DFT results

Crystal, Space group, Case, expt., Method, Remark, Result
TlYTe2, R-3m, at 300 K, -, r2SCAN+rVV10, -, median free path (heat carriers) 15 nm; median speed (heat carriers) 1.6 km/s; median lifetime (heat carriers) 9.1 ps
β-OsP4, -, T = 300 K, -, r2SCAN meta-GGA, -, median free path (heat carriers) 210 nm; median speed (heat carriers) 4.0 km/s; median lifetime (heat carriers) 47 ps
Sr2PrSbO6, P21/c, -, -, r2SCAN meta-GGA, without LO-TO splitting, top optical phonon 712 cm-1
L21 Ni2TiIn, -, -, -, r2SCAN meta-GGA, -, plasma energy 3.9 eV; root mean square Fermi speed 0.31 ×10⁶ m/s; states of both spins at Fermi level 0.86 per eV per atom; electron phonon coupling lambda 0.66; transport electron phonon coupling 0.78; phonon energy below which half of the transport coupling lies 8.2 meV
Ba4SrTe5, R-3m, -, -, r2SCAN+SOC, -, undoped Seebeck coefficient (900 K) -346 μV/K
CrOCl, Pmmn, T = 300 K, -, r2SCAN+U+rVV10, -, cubic forces at classical thermal displacements percent of harmonic 14; four phonon percent of heat carrying phonons scattering 12; tunnelling percent of conductivity 0.00
PbTiO3, R-3, T = 300 K, PbTiO3 (P4mm): thermal conductivity 2 W/(m K) (single crystal), r2SCAN+rVV10, -, lattice thermal conductivity (a) 6.5 W/(m K); lattice thermal conductivity (b) 6.5 W/(m K); lattice thermal conductivity (c) 1.5 W/(m K)
Y2NiMnO6, P21/c, -, -, r2SCAN+U, -, highest mode slope 5.2 cm-1/GPa; highest mode Gruneisen parameter 1.56; least Gruneisen parameter of modes from 50 cm-1 0.83; bulk modulus 194 GPa